Computed values

At the r2SCAN meta-GGA level, an O atom (bonded to 1 Ga and 2 Zn; 3.33 Å from the defect) at an O vacancy holding one H (charge -1; as H on metal; the missing O was bonded to 4 Zn; nearest metals Zn at 1.8 Å, Zn at 1.8 Å, Zn at 2.0 Å, Zn at 2.2 Å and Ga at 3.1 Å) in amorphous gallium zinc oxide with an atomic Ga:Zn ratio of 1:2 (remark: such values missed their lab check; a learned potential made the glass; it may ionize in a larger cell; metals trap two of the electrons, and in HSE06 such forms are almost never as stable as charge +1) shows a C_Q (e²qQ/h) of ¹⁷O of 3.03 MHz and an electric field gradient asymmetry parameter of 0.81.

At the r2SCAN meta-GGA level, an O atom (bonded to 3 Ga; 3.22 Å from the defect) at an O vacancy (charge +2; the missing O was bonded to 4 Ga; nearest metals Ga at 2.1 Å, Ga at 2.2 Å, Ga at 2.3 Å, Ga at 2.5 Å and Ga at 3.4 Å) in amorphous-phase Ga2O3 (remark: such values missed their lab check; a learned potential made the glass) shows a C_Q (e²qQ/h) of ¹⁷O of 5.58 MHz and an electric field gradient asymmetry parameter of 0.46.

According to LAK on r²SCAN geometries, an O atom (bonded to 4 In; 3.43 Å from the defect) at interstitial H (charge +1; as a hydroxyl; nearest metals In at 2.4 Å, In at 2.6 Å, Zn at 2.8 Å, In at 2.8 Å and In at 2.8 Å) in amorphous indium zinc oxide with an atomic In:Zn ratio of 5:1 (remark: such values missed their lab check; a learned potential made the glass) has a C_Q (e²qQ/h) of ¹⁷O of 3.10 MHz.

According to HSE06 on r²SCAN geometries, an O atom (bonded to 1 Ga and 3 Zn at 1.84 to 2.10 Å) in amorphous gallium zinc oxide with an atomic Ga:Zn ratio of 1:1 (defect-free, quenched sample 8) (remark: such values missed their lab check; a learned potential made the glass) has a C_Q (e²qQ/h) of ¹⁷O of -3.24 MHz.